DFT results

1. silicon carbide in F-43m, #216, Si-site S at the (111) ISF, in the q = 0 charge state: HSE06 on r2SCAN geometries (VASP) (remark: not checked against measurements; a lower structure may be missing) E_seg at the site nearest the fault plane, negative for binding 0.001 eV, fault segregation energy on the r2SCAN ground-state site near the fault, not the most stable site in this method, negative means binding 0.016 eV
2. silicon in P63/mmc, #194, N-on-Si substitutional defect at the (0001)-plane I3 (T2) SF, in the q = +1 charge state: HSE06 on r2SCAN geometries (VASP) (remark: not checked against measurements) E_seg at the site nearest the fault plane, negative for binding -0.026 eV, fault segregation energy on the r2SCAN ground-state site near the fault, not the most stable site in this method, negative means binding -0.020 eV
3. Ge in Fd-3m, O on Ge's site at the intrinsic stacking fault on (111), charge 0: PBEsol on rescaled r2SCAN geometries (VASP) (remark: not checked against measurements) E_seg at the site nearest the fault plane, negative for binding -0.162 eV
4. hafnium nitride in Fm-3m, #225, C dopant at an N lattice site, cation-plane coherent TB on (111),: DFT-r2SCAN (remark: not checked against measurements; the reference site may not be converged) E_seg at the site nearest the fault plane, negative for binding 0.159 eV, segregation energy at the lowest-energy site near the fault (negative = bound) -0.026 eV, change in fault energy per 1% of sites, estimated for a dilute random solid solution 6.4 mJ/m²